When hexagonal GaN (-3% axial strain along [0001] at fixed cross-section) is calculated with AM05, the strain energy is 12.17 meV atom⁻¹ and the uniaxial normal stress (compression negative) is -11.71 GPa.

When ordered Ge₀.₅Si₀.₅C in R3m, #160 (+1% biaxial strain parallel to (0001)) is calculated with PET-OMAD-S+D3(BJ) (machine-learned potential), the strain energy is 3.721 meV atom⁻¹ and the ⟨σ_∥⟩ (tension positive) is 5.107 GPa.

We ran MACE-MPA-0 (machine-learned potential) on GaBAsSb in R3m (+2.4% biaxial strain in the (0001) plane, other dimensions held) and found that its strain energy is 12.14 meV atom⁻¹ and its ⟨σ_∥⟩ (tension positive) is 3.636 GPa.

We ran DFT (PBE) on Hf2Ge in I4/mcm (-2.4% biaxial strain in the (001) plane) and found that its strain energy is 21.41 meV atom⁻¹ and its ⟨σ_∥⟩ (tension positive) is -7.206 GPa.

When antifluorite Be₂C (+0.8% strain applied along the [111] axis) is calculated with optB86b-vdW, the strain energy is 0.591 meV atom⁻¹ and the uniaxial normal stress (compression negative) is 3.484 GPa.

We ran rigid-ion Morse (force field) on MgO in Fm-3m (+1.12% shear strain between [001] and [110]) and found that its strain energy is 0.392 meV atom⁻¹ and its stress in shear is 1.177 GPa.

When Ba₂N in R3̄m, #166 (+3% equibiaxial strain in (0001), other strain components zero) is calculated with optB88-vdW (remark: doubtful), the strain energy is 13.20 meV atom⁻¹.

We ran PET-MAD-S 1.6 (machine-learned potential) on InAl2N3 in P3m1 (+3% biaxial strain in the (0001) plane, other dimensions held) and found that its strain energy is 27.80 meV atom⁻¹ and its ⟨σ_∥⟩ (tension positive) is 11.57 GPa.

When rock-salt BaS (+0.75% biaxial strain parallel to (111)) is calculated with DFT (PBE), the strain energy is 0.738 meV atom⁻¹ and the ⟨σ_∥⟩ (tension positive) is 0.521 GPa.

When CdCl₂ in R3̄m, #166 (+2.4% strain applied along the [112̄0] axis) is calculated with r2SCAN+D3(BJ), the strain energy is 1.903 meV atom⁻¹ and the uniaxial normal stress (compression negative) is 1.063 GPa.

When cubic BAs (+1.5% strain applied along the [111] axis) is calculated with MACE-MPA-0 (machine-learned potential), the strain energy is 2.476 meV atom⁻¹ and the uniaxial normal stress (compression negative) is 3.869 GPa.

When hcp Cd (-0.8% strain applied along the [0001] axis) is calculated with PET-OMat-S (machine-learned potential) (remark: doubtful: it relaxed to a cell whose proportions differ from the given one's by over 8%), the strain energy is 0.057 meV atom⁻¹ and the uniaxial normal stress (compression negative) is -0.118 GPa.

We ran DFT (PBEsol) on InBN₂ in P4̄m2, #115 (+1% equibiaxial strain in (110), other strain components zero) and found that its strain energy is 2.882 meV atom⁻¹ and its ⟨σ_∥⟩ (tension positive) is 5.038 GPa.

When β-Li₃Sb (-2.25% axial strain along [111] at fixed cross-section) is calculated with DFT (r2SCAN), the strain energy is 3.892 meV atom⁻¹ and the uniaxial normal stress (compression negative) is -2.523 GPa.

We ran DFT (PBEsol) on Sr₂ZnN₂ in I4/mmm, #139 (+0.75% biaxial strain parallel to (001)) and found that its strain energy is 0.870 meV atom⁻¹ and its ⟨σ_∥⟩ (tension positive) is 1.040 GPa.

We ran DFT (PBEsol) on antifluorite Na₂Se in Fm3̄m, #225 (+2% equibiaxial strain in (110), other strain components zero) and found that its strain energy is 3.702 meV atom⁻¹ and its ⟨σ_∥⟩ (tension positive) is 1.105 GPa.

We ran MEAM (force field) on face-centered cubic Ir (-3% biaxial strain parallel to (001)) and found that its strain energy is 56.48 meV atom⁻¹ and its ⟨σ_∥⟩ (tension positive) is -22.60 GPa.

We ran MACE-MPA-0 (machine-learned potential) on ordered ZnS₀.₅Se₀.₅ in P3m1, #156 (-1.5% equibiaxial strain in (0001), other strain components zero) and found that its strain energy is 4.853 meV atom⁻¹ and its ⟨σ_∥⟩ (tension positive) is -2.442 GPa.

We ran PET-MAD-S 1.6 (machine-learned potential) on MgMoN2 in P63/mmc (-1% biaxial strain in the (0001) plane) and found that its strain energy is 3.910 meV atom⁻¹ and its ⟨σ_∥⟩ (tension positive) is -6.620 GPa.

We ran AM05 on alpha-MgH2 in P42/mnm (+6.75% shear strain between [001] and [100]) and found that its strain energy is 5.103 meV atom⁻¹ and its stress in shear is 2.340 GPa.

We ran PET-OMAD-S (machine-learned potential) on B₂NP in P3m1, #156 (under +5.4% shear between [112̄0] and [11̄00]) and found that its strain energy is 11.18 meV atom⁻¹ and its stress in shear is 7.129 GPa.

We ran DFT (PBE) on lonsdaleite Si (+1.5% axial strain along [112̄0] at fixed cross-section) and found that its strain energy is 2.520 meV atom⁻¹ and its uniaxial normal stress (compression negative) is 2.613 GPa.

When CaMg₂N₂ in P3̄m1, #164 (-2.4% equibiaxial strain in (0001), other strain components zero) is calculated with DFT (PBEsol), the strain energy is 14.51 meV atom⁻¹ and the ⟨σ_∥⟩ (tension positive) is -7.788 GPa.

We ran MACE-MPA-0+D3(BJ) (machine-learned potential) on B₃N₂P in I4̄m2, #119 (+2% biaxial strain parallel to (100)) and found that its strain energy is 9.215 meV atom⁻¹ and its ⟨σ_∥⟩ (tension positive) is 9.900 GPa.

We ran DFT (PBE) on Mg₃NF₃ in Pm3̄m, #221 (+2.4% equibiaxial strain in (111), other strain components zero) and found that its strain energy is 10.23 meV atom⁻¹ and its ⟨σ_∥⟩ (tension positive) is 5.811 GPa.

When Ni₃Si in Pm3̄m, #221 (-1.6% strain applied along the [110] axis) is calculated with GFN1-xTB (tight binding), the strain energy is 0.495 meV atom⁻¹ and the uniaxial normal stress (compression negative) is -0.984 GPa.

When zinc-blende GaSb in F-43m (-3.6% biaxial strain in the (001) plane) is calculated with DFT (PBE), the strain energy is 20.35 meV atom⁻¹ and the ⟨σ_∥⟩ (tension positive) is -3.190 GPa.

When GaBAs₂ in R3m, #160 (-0.75% biaxial strain parallel to (0001)) is calculated with MACE-MPA-0+D3(BJ) (machine-learned potential), the strain energy is 0.863 meV atom⁻¹ and the ⟨σ_∥⟩ (tension positive) is -1.016 GPa.

When fluorite-type SrCl₂ (-4.5% axial strain along [111] at fixed cross-section) is calculated with DFT (PBE), the strain energy is 8.956 meV atom⁻¹ and the uniaxial normal stress (compression negative) is -2.311 GPa.

When L12 LaPd₃ (-2.4% biaxial strain parallel to (001)) is calculated with PET-OMAD-S (machine-learned potential), the strain energy is 23.63 meV atom⁻¹ and the ⟨σ_∥⟩ (tension positive) is -8.014 GPa.

When Ca₃PCl₃ perovskite (-3% biaxial strain parallel to (001)) is calculated with DFT (PBEsol), the strain energy is 18.94 meV atom⁻¹ and the ⟨σ_∥⟩ (tension positive) is -4.156 GPa.

When D022 TiAl₃ (+1.5% biaxial strain parallel to (001)) is calculated with EAM (force field) (remark: doubtful: it relaxed to a cell whose proportions differ from the given one's by over 8%), the strain energy is 3.320 meV atom⁻¹ and the ⟨σ_∥⟩ (tension positive) is 2.036 GPa.